Simulation summary

Crystal & Symmetry & Case & Method & Remark & Result \\
\hline
gallium antimonate & P2/c & - & r2SCAN & - & static dielectric constant 12.4 \\
N$_{2}$Sc$_{3}$ & P$\bar{3}$m1 & - & r2SCAN+SOC & - & atomic volume 14.1 Å^3/atom \\
As$_{3}$Ba$_{4}$BiO$_{10}$ & P1 & - & r2SCAN & - & effective mass of electrons 1.18 m_0 \\
Ba3Ca & Fm-3m & - & rMS-RPBEl & doubtful & mean magnitude of the group velocity on the Fermi surface 1.899 10⁵ m/s \\
Sc$_{3}$Zr & P4/mmm & - & r2SCAN & - & crystal density 3.847 g/cc; mean nearest-neighbour (NN) spacing 3.207 angstrom; cell length a 3.244 angstrom; c 9.272 angstrom; average distance from the Sc site to its 12 nearest neighbors 3.271 angstrom \\
BaILuO$_{6}$ & P312 & - & BLYP & - & calculated bandgap 1.05 eV \\
AlPS$_{2}$Se & C2/m & - & r2SCAN+D3(BJ) & - & atomic volume 23.8 Å^3/atom \\
BiCa$_{4}$Cl$_{2}$P & P2/m & - & DSH & - & calculated bandgap 1.47 eV \\
Pd$_{5}$PtTa$_{4}$ & Cmmm & - & HSE12 & - & average DOS within approximately ±0.2 eV of the Fermi level 0.447 states/eV per atom \\
ordered In$_{2.5}$Ga$_{0.5}$S$_{4}$ & I$\bar{4}$ & external pressure of 8 GPa & LDA & - & average DOS within approximately ±0.4 eV of the Fermi level 0.192 states/eV per atom \\
ClSbSe & R3m & - & r2SCAN+D3(BJ) & without LO-TO splitting & highest optical phonon frequency at Γ 227 1/cm \\
ZrTi3S8 & R-3m & - & r2SCANh & - & calculated bandgap 0.45 eV \\